Calculations on L12 ThRh3 with r2SCAN yield a Wulff-shape surface energy Σγ_hkl A_hkl/ΣA_hkl of 1.88 J m-2, a flatness of the equilibrium crystal shape of 1, an elongation of the equilibrium crystal shape of 1, a Wulff crystal sphericity of 0.97 and an E_form (5 nm NP) of -0.483 eV atom⁻¹.